Simulation summary

stibnite (Sb2S3), substitutional O impurity at the S site, Wyckoff 4c, CN = 3 (Sb), d_avg = 2.63 Å | r2SCAN+rVV10 | minimum O–Sb interatomic distance in charge state -2 2.03 Å | O off-site displacement, q = -2 0.48 Å